Simulation summary

We ran DFT (r2SCAN) on the (001) surface of ZrTaO4 [P21/c] (5.3 Å film) and found that its density of states within about 0.2 eV of the Fermi level is 0.498 states/eV per atom.

We ran DFT-PBEsol on the neutral point defect v_Cu (site 1 of 2) in Cu3GeTe4 [I-42m, No. 121] (cell size N_atoms = 32) and found that its density of states within about 0.4 eV of the Fermi level is 0.471 states/eV per atom.

When the (11-20) surface of LiYbPb [P-6m2, No. 187] (4.8 Å thick layer) is calculated with SOGGA, the density of states within about 0.2 eV of the Fermi level is 0.688 states/eV per atom.

We ran SOGGA11 on CaPdPtGe2 [Cmme] and found that its density of states within about 0.4 eV of the Fermi level is 0.474 states/eV per atom.

When the point defect Mo_Si (site 2 of 3) in TaSi3C4 [P3m1, No. 156] (1/12 substitution) is calculated with DFT (r2SCAN), the density of states within about 0.4 eV of the Fermi level is 0.277 states/eV per atom.

We ran BEEF-vdW on the (100) surface of Zn2SnGeAs4 [I-4, No. 82] (11.5 Å thick layer) and found that its ionization energy is 5.24 eV.

We ran hybrid DFT (HSE06) on TaV2N3 [R32] and found that its computed band gap is 0.00 eV.

We ran DFT (LDA) on Ti2WCuAl8 [Amm2, No. 38] and found that its density of states within about 0.4 eV of the Fermi level is 0.454 states/eV per atom.

We ran DFT (LDA) on a Bi dopant on an Ir site in RhIr2Te6 [C2/m] (substituted fraction x = 1/12) and found that its density of states within about 0.4 eV of the Fermi level is 0.362 states/eV per atom.

We ran DFT (LDA) on the point defect In_Zn in Hg3ZnTe4 [R3m, No. 160] (1/4 substitution) (remark: doubtful: it includes the strain energy of another functional's geometry) and found that its substitution energy is 0.54 eV.

We ran DFT-PBEsol on P substituting for Te in Cu2AlTeSe2 [Cm] (1 in 6) and found that its density of states within about 0.4 eV of the Fermi level is 0.535 states/eV per atom.

We ran PET-OMat-S (machine-learned potential) on the point defect Ti_Sc in ScHfIr2 [P4/mmm, No. 123] (1/8 substitution) and found that its substitution energy is 0.74 eV.

We ran TASK on the (100) surface of K2NaNbSe4 [I-42m, No. 121] (4.0 Å thick layer) and found that its electron affinity is 2.92 eV.

We ran HISS on the (010) surface of InAl3As3Sb [Cm, No. 8] (6.3 Å thick layer) and found that its electron affinity is 4.74 eV.

When the point defect Mg_Cd in orthorhombic CdP2 (1/8 substitution) is calculated with DFT (r2SCAN), the computed widest gap near the Fermi level is 1.593 eV and the computed gap between filled and empty levels is 1.593 eV. Measurements on undoped CdP2 (phase not stated) find a band gap of 2.02 eV.

When the (110) surface of TaMoO4 [I41md] (9.7 Å film) is calculated with hybrid DFT (HSE06), the computed smallest direct gap is 0.413 eV.

When the (100) surface of MnNi3 [I4/mmm, No. 139] (3.5 Å thick layer) is calculated with hybrid DFT (HSE06) (remark: doubtful: it includes the strain energy of another functional's geometry), the surface energy is 1.60 J/m².

When In6Ga2P3As5 [P1, No. 1] is calculated with DFT (LDA), the computed gap between filled and empty levels is 0.079 eV.

When Y2Pd6B [R-3m, No. 166] is calculated with DFT-PBEsol, the density of states within about 0.2 eV of the Fermi level is 0.439 states/eV per atom.

When the (100) surface of W2Al5 [P4/mbm] (18.2 Å film) is calculated with MS0, the density of states within about 0.2 eV of the Fermi level is 0.471 states/eV per atom.

When the (100) surface of Pd4Si [P4/nbm] (11.0 Å film) is calculated with HISS (remark: doubtful: it includes the strain energy of another functional's geometry), the surface energy is 1.61 J/m².

We ran r²SCAN+rVV10 on Sc3AsSeS [Imm2, No. 44] (remark: doubtful: it includes the strain energy of another functional's geometry) and found that its energy of mixing from Sc3AsSe2 and Sc3AsS2 in the Immm structure is 4.639 meV/atom.

We ran DFT-PBEsol on O substituting for S (site 1 of 2) in Rh2S3 [Pbcn] (1 in 24) and found that its substitution energy is 0.32 eV.

When the point defect Ge_B (site 2 of 2) in Ca4LuB3O10 [Cm, No. 8] (1/6 substitution) is calculated with DFT (r2SCAN), the lattice constant a is 8.122 Å, the lattice constant b is 15.98 Å, the lattice constant c is 3.529 Å, the mean distance from the doped site to its 3 nearest neighbours is 1.763 Å and the change in volume per atom is 2.863 %.

We ran DFT (r2SCAN) on Sr3AlO [Pm-3m, No. 221] and found that its volume is 27.6 Å³ per atom.

We ran DFT (r2SCAN) on the (100) surface of ScB4 [P4/mbm, No. 127] (10.4 Å thick layer) and found that its work function is 4.22 eV.

We ran rVV10 on GeAsSe [C2/m, No. 12] (remark: without LO-TO splitting) and found that its highest zone-center phonon is 280 cm⁻¹.

We ran HISS on the point defect Mn_Co (next to 8 Co and 4 Cu) in Co5NiCu2 [Pmm2, No. 25] (1/20 substitution) and found that its density of states within about 0.4 eV of the Fermi level is 0.243 states/eV per atom, its spin polarisation near the Fermi level is -12.61 %, its net spin moment of the cell is 42.76 μB and its largest spin moment on one atom is 3.861 μB.

When the point defect P_S (next to 4 Cd) in MgCd4S2Se3 [Cm, No. 8] (1/6 substitution) is calculated with DFT (r2SCAN), the substitution energy is 2.54 eV.

We ran DFT-PBEsol on a neutral Y vacancy in LiYPo2 [R-3m] (28-atom cell, from the pure elements) and found that its formation energy is 4.75 eV.

When Co2Ni2Cu3 [R-3m] is calculated with DFT (r2SCAN), the density of states within about 0.4 eV of the Fermi level is 0.738 states/eV per atom, the spin polarisation near the Fermi level is -63.05 % and the largest spin moment on one atom is 1.898 μB.

When the point defect P_Te (3-fold site) in AgInZrTe3 [P-1, No. 2] (1/18 substitution) is calculated with DFT (LDA), the computed gap between filled and empty levels is 0.000 eV.